formula & space group & functional & remark & result \\
\hline
BaZnPt2O6 & Amm2 & GGA-PBEsol & - & computed band gap E$_g$ 0.79 eV \\
ZrRuIrAl & F$\bar{4}$3m & rev-vdW-DF2 & without LO-TO splitting & highest Γ-point phonon frequency 279 cm-1 \\